Formula, Symmetry, Case, Theory, V/N [A^3/atom]
IrRhAl2, P4/mmm, +2% biaxial strain in the (001) plane, PET-OMat-S (machine-learned potential), 13.9